Calculated properties

crystal	symmetry	method	nearest neighbours (Rb–F) [Å]	nearest neighbours (Rb–Cl) [Å]
Rb₅Cl₂F₃	C2/m, monoclinic	r²SCAN+rVV10	2.68	3.26